First-principles data

Crystal & Symmetry & Case & Method & Remark & Result \\
\hline
TiSi₂(001) (Strukturbericht C54, clean surface) & - & In atom (bonded to Si of the surface) of reacted InCl3 (split into In (on Si) and 3 × Cl (on Ti)), coverage 0.64 per nm² & RPBE ΔSCF on r2SCAN+rVV10 geometries & its lab check passed, but had no case like this; the thin slab distorts; the surface is metastable, as it has a lower form; its calibration, in a metal, may not carry over; other products may be lower & In 3d5/2 BE (vs. EF, one-point calibration to experiment) 444.50 eV \\
SiC (silicon carbide) & #216 & B_Si at the Si core of the 30° Shockley partial dislocation, Burgers vector 1/6⟨112⟩, line along ⟨110⟩, glide plane (111), core structure: glide set, with its core atoms paired along the line, one defect per 12.3 Å of line & r2SCAN & - & shortest interatomic distance to B at the core in charge state +1 1.61 Å; Löwdin Q(B), core site, charge state +1 0.19 e; distance of the lowest-energy site from the dislocation core centre, charge state +1 0.6 Å; Voronoi excess volume, before segregation, of its most favourable core site at charge +1 11.1 % \\
luzonite Ga3AlAs4 & P-43m & vanadium (V, which isn't a vacancy) on Al's site, an ordered alloy, with the pure elements as reservoirs & rev-vdW-DF2 with HSE06 band edges & not checked against measurements & E_form (EF at midgap) 1.65 eV; defect charge state q (EF at midgap) 0.00 e \\
layered hexagonal AlN alloyed with Sr and Ge (8.33% and 8.33% of the cation sublattice, respectively), flat layers imposed & - & stress-free, one quasi-random Al40Sr4Ge4N48 cell & HSE06 on r2SCAN+rVV10 geometries & this method missed its lab check & calculated bandgap energy (counting any defect levels) 3.2 eV \\
the aqueous cleavage of the Ge-O bond of GeH2(SiH3)-OH (a cluster model of SiGe) by HF & - & 3 further explicit waters, etchant at 1 mol/L, associative path & r2SCAN-D4/SMD//B3LYP-D4 & this method missed its lab check; the change with temperature is unreliable & lg(k/s⁻¹) per bond from Eyring theory at 80 °C and c(etchant) = 1 mol/L 4.2 \\
α-cristobalite SiO₂ (101) with silanol number αOH = 4.9 nm⁻² (single silanols) & - & O atom (in a molecule with no bond to the surface; bonded to C and Pd; one of 4 alike) of intact adsorbed Pd(acac)2, coverage 0.61 per nm² & r2SCAN ΔSCF on r2SCAN+rVV10 geometries & its lab check passed, but had no case like this & O 1s core-level binding energy (CLBE, from the surface's pre-adsorption vacuum level, aligned to one measured peak) 537.88 eV; O 1s binding energy shift relative to the substrate peak -0.09 eV; O 1s XPS shift due to initial-state effects, measured from the substrate's own peak 0.90 eV; final-state contribution to the O 1s core-level shift relative to the substrate peak -0.99 eV \\
amorphous indium-gallium oxide (2:1 In:Ga) & - & O atom (neighbours Ga at 1.90 Å (which has 5 O), Ga at 1.98 Å (6 O), In at 2.25 Å (6 O), In at 2.29 Å (6 O)), defect-free, quenched sample 2, 1 eV broadening, energy scale calibrated to ZnO's measured peak & r2SCAN with a full core hole & not checked against measurements; a learned potential made the glass & O K-edge absorption cross section at the 1st of 2 peaks 1.22 Mb; σ_abs at O K-edge peak 2 of 2 0.85 Mb \\
Ni(C₂H₅)Cl* on Al-terminated NiAl(100) & - & - & RPBE//rev-vdW-DF2 & the same calculation in rev-vdW-DF2 missed its lab check & formation energy taking Ni(s), CH₄(g), HCl(g) and H₂(g) as the reference states -0.70 eV \\
Si–N bond-breaking reaction between HF₂⁻ and a cluster mimicking silicon nitride (Si(OH)₃-NH₂) under aqueous conditions & - & 4 further explicit waters, etchant at 1 mol/L, associative path & LC-ωPBE-D3(BJ)/SMD//B3LYP-D4 & this method missed its lab check; ωB97M-V's Si-N barriers are far below those from measured etch rates & ΔG‡(25 °C, largest rise from reactants or any earlier minimum) 26.3 kJ mol⁻¹; lg(k/s⁻¹) per bond from Eyring theory at 25 °C and c(etchant) = 1 mol/L 8.2 \\
sinoite (disilicon dinitride oxide) & - & P on the Si site complexed with P on the Si site, charge +1, spin 1/2, about C1 symmetry, nucleus: P with 1 O at 1.50 Å and 3 N at 1.66 Å, part of the defect, 3.44 Å from the atom with the most spin & DD-PBE0 on HSE06 geometries & this charge is never the stable one; the isotropic part lacks core polarization & isotropic ³¹P hyperfine coupling constant 44.5 MHz; dipolar ³¹P hyperfine coupling T (A∥ = A_iso + 2T) 9.52 MHz \\
monoclinic ZrO2 & P21/c & Y on Zr's site next to interstitial H, charge +1, spin 1/2, about C1 symmetry, nucleus: H with 1 O at 0.98 Å and 1 Zr at 2.35 Å, part of the defect, 2.93 Å from the atom with the most spin & r2SCAN on HSE06 geometries & a lower, rearranged state exists & A_iso(¹H) -0.46 MHz; T(¹H) (A∥ = A_iso + 2T) 1.77 MHz; net spin within the atom's Voronoi cell 0.000 electrons \\
GaN (gallium nitride) & - & antisite N on the Ga sublattice, charge -2, spin 1, about C1 symmetry & HSE06 & such values missed their lab check; the state is in doubt; the ground state is unsure; not corrected for spin contamination & spin-spin contribution to the zero-field splitting D 22215 MHz; magnitude of the transverse zero-field splitting from dipolar spin-spin coupling alone 703 MHz \\
bare Cu2O(111) & - & C atom (bonded to H and 2 C; one of 5 alike) of intact adsorbed aniline, coverage 0.81 per nm² & r2SCAN ΔSCF on r2SCAN+rVV10 geometries & not checked against measurements; another termination may be more stable; the surface is metastable, as it has a lower form; includes a rearrangement of the slab; less sure, as electrons probably drifted into a level that the hole pulls down & core-electron binding-energy shift of C 1s relative to C bonded to H and 2 C in aniline vapour, averaged over 5 such atoms -0.06 eV; final-state (screening) part of the C 1s shift (relative to C bonded to H and 2 C in gaseous aniline, a mean over 5 such atoms) -1.59 eV \\
gaseous AlF2Cl & - & name: chlorodifluoroaluminium & binary-encounter-Bethe (BEB) theory on G0W0 levels//ωB97X-D3(BJ) & not checked against measurements & rate coefficient for ionization by electron impact (Maxwell–Boltzmann distribution, k_BT_e = 2 eV) 5.1e-17 m³/s; rate coefficient for ionization by electron impact (Maxwell–Boltzmann distribution, k_BT_e = 3 eV) 6.7e-16 m³/s; rate coefficient for ionization by electron impact (Maxwell–Boltzmann distribution, k_BT_e = 5 eV) 6.2e-15 m³/s; rate coefficient for ionization by electron impact (Maxwell–Boltzmann distribution, k_BT_e = 10 eV) 4.1e-14 m³/s \\
α-alumina & #167 & Ge on the Al site complexed with Ge on the Al site, charge +1, spin 1/2, about C3 symmetry, nucleus: O with 3 Al at 1.85 to 2.00 Å and 1 Ge at 1.89 Å, 1.89 Å from the atom with the most spin, mean of 3 alike & r2SCAN on HSE06 geometries & this charge is never the stable one; in a test radical the isotropic part was over 25% off the all-electron value & ¹⁷O hyperfine coupling (Axx + Ayy + Azz)/3 -125 MHz; axial component of the ¹⁷O hyperfine tensor, (A∥ − A_iso)/2 -18.6 MHz \\
VN (vanadium nitride) & #187 & Cd diffusion via vacancies, on V's site, paired with a vacancy of V & RPBE on r2SCAN geometries & the same calculation in r2SCAN missed its lab check; a structure wasn't relaxed in its final electronic state & Ea for diffusion at constant cv 1.90 eV \\
amorphous In-Ga-Zn oxide (In:Ga:Zn = 1:3:2) & - & hydroxyl's O at interstitial H (charge +1) & r2SCAN with a full core hole & such values missed their lab check; a learned potential made the glass; some sites include a lasting rearrangement of the glass & site-averaged O K-edge NEXAFS centroid for the 6 atoms with a first coordination shell of 1 In and 1 Ga (528–548 eV window, 1 eV broadening, calibrated to the experimental peak position of ZnO) 539.46 eV; center of gravity of the O K-edge absorption from 528 to 548 eV (mean of the 4 sites coordinated to 1 In, 1 Ga and 1 Zn, with 1 eV broadening, energy scale calibrated to the measured ZnO peak) 539.29 eV; site-averaged O K-edge NEXAFS centroid for the 3 atoms with a first coordination shell of 1 In and 1 Zn (528–548 eV window, 1 eV broadening, calibrated to the experimental peak position of ZnO) 539.14 eV; site-averaged O K-edge NEXAFS centroid for the 5 atoms with a first coordination shell of 1 In and 2 Zn (528–548 eV window, 1 eV broadening, calibrated to the experimental peak position of ZnO) 539.34 eV; site-averaged O K-edge onset shift ΔE_onset (35 sites, relative to the same atom in the defect-free cell) 1.83 eV; chemical shift of the O K absorption edge onset relative to the same atom with no defect (bottom of the range over 35 sites) 1.13 eV \\
amorphous In-Zn oxide (In:Zn = 1:2) & - & O atom (neighbours Zn at 1.94 Å (which has 4 O), In at 2.10 Å (5 O), Zn at 2.15 Å (4 O), Zn at 2.18 Å (5 O), Zn at 2.26 Å (5 O)), defect-free, quenched sample 5 & r2SCAN & not checked against measurements; a learned potential made the glass & initial-state chemical shift of the O 1s binding energy from its mean in the defect-free film 0.11 eV \\
interstitial O near the interface of amorphous HfO2 on amorphous InGa3Zn2O8 & - & 1.0 Å into the amorphous InGa3Zn2O8 from interface 2, bonded to 1 Hf + 1 In + 2 O at charge +2, bonded to 2 Hf + 1 In at charge -2 & HISS & one site in one model; a metastable level in HSE06; the defect moves or rebonds away from this site; not converged with the cell's size; the same calculation in HSE06 missed its lab check & -1/-2 trap level above the valence band edge of amorphous InGa₃Zn₂O₈ 1.95 eV \\
atomic H adsorbed on Ni/Si-terminated NiSi(111) precovered with 6.9 Cl per nm² & - & 1.16 nm² cell & rev-vdW-DF2 & the layer rearranges into a higher form than its reference, and a lower one may exist & sum of net atomic Bader charges over the adsorbate -0.59 e; ΔΦ_ads -0.04 eV; wavenumber of the stiffest harmonic adsorbate mode 2020 1/cm \\
CdF₂ (111) surface & - & reaction Cd* + 2 F* + SiH4(g) → Cd vacancy + CdHF(g) + SiH3F(g) at a top Cd atom (originally bonded to 7 F), 1.50 nm² cell & RPBE//r2SCAN+rVV10 & r2SCAN+rVV10 missed its lab check on which materials etch & overall reaction energy, normalised to the number of atoms removed 1.37 eV \\
Ni at the (11-24)[1-100] symmetric tilt grain boundary in hcp Ru & - & substituting for Ru 1.2 Å from the boundary plane, one solute atom per 0.65 nm² & r2SCAN & this method missed its lab check & E_seg vs. substitutional solute in bulk Ru (E_seg < 0: segregation favored) -0.37 eV \\
clean (2 × 1) Si(001) surface & - & band of the Ge-H stretch of GeH bonded to three Si (one mode per cell) at the reacting site after the step SnH4(g) → SnH3* + H* (at neighbouring atoms of two dimers in one row (bare Ge and bare Ge)), 2.4 nm² cell & rev-vdW-DF2 & not checked against measurements; the product may have lower forms & infrared intensity per cell for polarization perpendicular to the surface 18 km/mol \\
C & Fd-3m & interstitial C next to interstitial C, charge 0, C1 symmetry, further mode above the host's phonon bands: the 6th highest of 8 calculated, largest on a C with 4 C as neighbours & r2SCAN & the defect has a further local mode, which wasn't calculated & harmonic vibrational wavenumber 1419 1/cm \\
clean Mo(110) & - & F atom (bonded to Ti, and to Mo of the surface; one of 3 alike) of intact adsorbed TiF4, coverage 0.89 per nm² & RPBE ΔSCF on r2SCAN+rVV10 geometries & not checked against measurements & ΔBE(F 1s) vs. F bonded to Ti in TiF₄(g) (adsorbate-free surface work function Φ added) -3.80 eV \\
vacancy-compensated Er-doped Pca2₁ ZrO₂, Er on 6.25% of cation sites and vacancies on 1.56% of O sites & - & (111) film at 0% biaxial strain, one quasi-random Zr30Er2O63 cell, uniform polarization reversal through the tetragonal structure & HSE06 on r2SCAN+rVV10 geometries & 4f levels left out & calculated bandgap energy (at the transition state) 5.2 eV \\
amorphous-phase Ga₂O₃ & - & O atom (bonded to 3 Ga; 2.65 Å from the defect) at an O vacancy holding two H (charge 0; as two H on metals; the missing O was bonded to 3 Ga; nearest metals Ga at 1.6 Å, Ga at 2.0 Å, Ga at 2.1 Å, Ga at 3.0 Å and Ga at 3.6 Å) & r2SCAN & such values missed their lab check; a learned potential made the glass & ¹⁷O NMR quadrupolar coupling parameter C_Q 6.00 MHz; quadrupole asymmetry parameter η 0.53 \\
Ir(CH₂CHCH₂)(CO)* → Ir(CO)* + CH₂CHCH₂* on Ir(100) & - & - & r2SCAN+rVV10//rev-vdW-DF2 & this method puts whole depositions too far uphill & ΔEr (each adsorbed species calculated separately) 0.02 eV \\
interstitial oxygen in amorphous indium gallium zinc oxide (In:Ga:Zn = 2:1:3) & - & charge -2, as an oxide ion, with O bonded to Ga at 1.94 Å, Zn at 2.02 Å, Ga at 2.13 Å, In at 2.13 Å & r2SCAN & a learned potential made the glass & maximum harmonic wavenumber ν̃_max of the defect atoms, host held fixed 560 1/cm; q_Bader of that O -1.33 e \\
amorphous phase of In-Ga-Zn-O with 3:1:1 cation stoichiometry & - & O atom (of a hydroxyl; neighbours In at 2.27 Å (which has 5 O), In at 2.28 Å (5 O), In at 2.29 Å (6 O); H at 0.967 Å; 0.97 Å from the defect) at interstitial H (charge +1; as a hydroxyl; nearest metals In at 2.5 Å, Ga at 2.6 Å, In at 2.7 Å, In at 2.7 Å and In at 2.7 Å), 1 eV broadening, energy scale calibrated to ZnO's measured peak & r2SCAN with half a core hole & such values missed their lab check; a learned potential made the glass & O K-edge absorption onset at a cross section of 0.25 Mb 533.05 eV; center of mass of the O K-edge XAS spectrum between 528 and 548 eV 539.88 eV; E_peak (O K-edge XAS, peak 1 of 3) 535.2 eV; O K-edge NEXAFS peak energy (2nd peak out of 3) 538.6 eV; O K-edge XAS peak energy E_peak (3rd of 3) 542.3 eV \\
amorphous In-Zn oxide (In:Zn = 1:5) & - & O atom (bonded to 1 In and 3 Zn; 3.49 Å from the defect) at interstitial H (charge -1; as a hydroxyl; nearest metals Zn at 2.4 Å, Zn at 2.4 Å, Zn at 2.7 Å, Zn at 2.7 Å and Zn at 3.0 Å) & r2SCAN & not checked against measurements; a learned potential made the glass; it may ionize in a larger cell; metals trap two of the electrons, and in HSE06 such forms are almost never as stable as charge +1; includes a lasting rearrangement of the glass; without the cell's charged background, about 0.2 eV higher per unit of positive charge; with the core hole its sign may differ & initial-state chemical shift of the O 1s binding energy from its mean in the defect-free film -0.22 eV; O 1s binding energy shift in the initial-state approximation, relative to the same atom without the defect -0.01 eV \\
initially bare amorphous HfO2, then modified (O replaced by 2 Br: 0.8 per nm²) & - & recoil ejection of Br from the surface, kick along the outward normal to the Br atom, which has 2 Br-Hf bonds to the surface and lies 0.40 Å below the highest atom, 1.19 nm² cell at 0 K & PBEsol on r2SCAN geometries & not checked against measurements; a learned potential made the glass & rigid dissociation energy for loss of neutral Br (no atoms relaxed) 5.31 eV \\